Simulation summary

SiCl4 on fluorinated m-ZrO2(001) (7.5 bridging F/nm²), coverage 0.93 per nm², intact by rev-vdW-DF2//r²SCAN+rVV10 (remark: not checked against measurements; at best metastable, as a reacted form is lower in r2SCAN+rVV10) → adsorption energy, defined as E(adsorbate/surface) − E(surface) − E(free adsorbate) -0.42 eV
NH3 adsorbed on amorphous SiO2 with 4.1 Si-CH3 per nm², coverage 0.69 per nm², intact by RPA@PBEsol//r²SCAN+rVV10 (remark: not checked against measurements; one small patch, and a learned potential made the glass) → adsorption energy, defined as E(adsorbate/surface) − E(surface) − E(free adsorbate) -0.27 eV
W(CO)6 adsorbed on the (0001) face of β-Si3N4 carrying 6.0 × 10¹⁴ cm⁻² NH2 and 6.0 × 10¹⁴ cm⁻² NH, coverage 0.67 per nm², intact by rev-vdW-DF2//r²SCAN+rVV10 (remark: not checked against measurements; at best metastable, as a reacted form is lower in r2SCAN+rVV10) → adsorption energy, defined as E(adsorbate/surface) − E(surface) − E(free adsorbate) -0.33 eV
NF3 adsorbed on hydroxylated anatase TiO2(001) with 4.7 × 10¹⁴ terminal OH per cm², coverage 0.78 per nm², intact by r²SCAN+rVV10 (remark: not checked against measurements; the real surface's reconstruction is left out; at best metastable, as a reacted form is lower in r2SCAN+rVV10) → adsorption energy, defined as E(adsorbate/surface) − E(surface) − E(free adsorbate) -0.28 eV
Co/Si-terminated CoSi(100) with adsorbed SiCl3F by optB88-vdW//rev-vdW-DF2 (remark: the same calculation in rev-vdW-DF2 missed its lab check) → energy of adsorption (negative = exothermic) -0.67 eV, formation energy (gas-phase reference states: HF, SiH4, HCl, H2) -4.44 eV
Ru(C6H6)(chd) adsorbed on Ru(0001) precovered with 3.8 CO per nm², 1.59 nm² cell, chd: 1,3-cyclohexadiene by optB88-vdW//rev-vdW-DF2 (remark: the same calculation in rev-vdW-DF2 missed its lab check on clean surfaces) → energy of adsorption (negative = exothermic) -1.99 eV, shift in adsorption energy vs. the clean surface (positive if weaker) -0.34 eV
MgCp2 adsorbed on bare amorphous InGaZnO4, coverage 0.86 per nm², intact by r²SCAN+rVV10 (remark: not checked against measurements; partly dissociated, with a bond stretched by over 18%; one small patch, and a learned potential made the glass; at best metastable, as a reacted form is lower in r2SCAN+rVV10) → adsorption energy, defined as E(adsorbate/surface) − E(surface) − E(free adsorbate) -2.74 eV
Al/Sc-terminated Al3Sc(111) with adsorbed AlCl by optB88-vdW//rev-vdW-DF2 (remark: the same calculation in rev-vdW-DF2 missed its lab check) → energy of adsorption (negative = exothermic) -1.95 eV, formation energy relative to Al(s), HCl(g) and H2(g) -1.75 eV